{"formula": "hydroxylated (101) surface of α-cristobalite SiO2, 4.9 OH nm⁻², all single silanols", "case": "reaction O-SiMe3* + Ta(NMe2)5 → O-Ta(NMe2)4* + SiMe3(NMe2) (inhibitor's displacement; following O-H* + SiMe3(NMe2) → O-SiMe3* + HNMe2; the grafted Si is bonded to one O of the surface), 1.63 nm² cell", "xc": "r2SCAN+rVV10", "remark": "the saddle covers only part of the step", "ZPE correction to the activation barrier, relative to the adsorbed state [eV]": -0.04, "ZPE correction to the transition state energy, referenced to the separated reactants [eV]": -0.04}
{"formula": "β-Si3N4(0001) terminated with 6.0 NH2 and 6.0 NH groups per nm²", "case": "reaction N-SiH(NMe2)2* + NH3 + NH3 → N-SiH(NH2)(NMe2)* + HNMe2 + NH3 (co-reactant's ligand exchange; following N-H* + SiH(NMe2)3 → N-SiH(NMe2)2* + HNMe2; the grafted Si is bonded to one NH of the surface), 1.50 nm² cell", "xc": "r2SCAN+rVV10", "ZPE correction to the activation energy relative to the adsorbed state [eV]": 0.02, "ZPE correction to the TS energy (relative to separated reactants) [eV]": 0.14, "zero-point correction to the co-adsorption energy of both molecules before reaction [eV]": 0.13, "zero-point contribution to the reaction energy, with reactants and products each at infinite separation [eV]": 0.10}
{"formula": "bare Si0.5Ge0.5(100), with buckled dimers (p(2×2))", "case": "etch step CH3F(g) → CH3 (on 1 Ge) + F (on 1 Si) (CH3F breaking its C-F bond), 1.22 nm² cell", "xc": "r2SCAN+rVV10", "remark": "one random arrangement of the alloy", "zero-point energy correction to the barrier relative to the adsorbed reactant [eV]": -0.06, "zero-point energy correction to the TS energy with respect to the isolated reactants [eV]": -0.01, "zero-point energy correction to the adsorption energy prior to reaction [eV]": 0.04, "ZPE(product) − ZPE(separated reactants) [eV]": 0.00}